With PBEsol, we obtain for IrNi₅ (P6̄2m) (+1.5% (0001) biaxial strain) a density of states within about 0.2 eV of the Fermi level of 1.599 states/eV per atom, a spin polarisation near the Fermi level of -58.87 %, a largest spin moment on one atom of 0.727 μB, an energy relative to the unstrained cell of 6.451 meV/atom and a mean in-plane stress, positive in tension of 6.145 GPa. Calculations on CaYAg₂Ga₄ (Amm2) (uniaxially strained by -4.5% along [100], zero transverse strain) with LAK yield a density of states within about 0.2 eV of the Fermi level of 0.260 states/eV per atom. With PBEsol, we obtain for PdNi₄In (P6̄m2) a density of states within about 0.2 eV of the Fermi level of 1.447 states/eV per atom, a spin polarisation near the Fermi level of -42.77 % and a largest spin moment on one atom of 0.349 μB. Calculations on Fe4Co2PdNi3 (Amm2) with BEEF-vdW yield a density of states within about 0.2 eV of the Fermi level of 0.770 states/eV per atom, a spin polarisation near the Fermi level of -61.08 % and a largest spin moment on one atom of 2.806 μB. Calculations on InAl₃N₃As (Cm) (with the lattice vectors of InAl₃N₃P) with HSE06 yield a density of states within about 0.2 eV of the Fermi level of 0.060 states/eV per atom. With r²SCAN+rVV10, we obtain for Cr₂Mo₅ (C2/m) a density of states within about 0.2 eV of the Fermi level of 0.611 states/eV per atom. With r2SCAN, we obtain for TiAu₆Sn (C2/m) a density of states within about 0.2 eV of the Fermi level of 0.473 states/eV per atom. Calculations on VW3N5 (Cm) with TM yield a density of states within about 0.2 eV of the Fermi level of 0.463 states/eV per atom. With HSEsol+SOC, we obtain for La₂Ag₃Al₄Ge (P4̄m2) a density of states within about 0.2 eV of the Fermi level of 0.329 states/eV per atom. Calculations on AuAg (R-3m) with PBEsol yield a density of states within about 0.2 eV of the Fermi level of 0.274 states/eV per atom, a mean Fermi velocity of 13.37 10⁵ m/s and an energy relative to the P21/m structure of 6.18 meV/atom. With HSE06, we obtain for HfFeCo4 (F-43m) a density of states within about 0.2 eV of the Fermi level of 0.368 states/eV per atom, a spin polarisation near the Fermi level of 0.08 % and a largest spin moment on one atom of 3.293 μB. Calculations on ScNiGa (P-62m) (+1.5% uniaxial strain along [1-100]) with PBEsol (remark: doubtful) yield a density of states within about 0.2 eV of the Fermi level of 0.744 states/eV per atom and an energy relative to the unstrained cell of 1.328 meV/atom.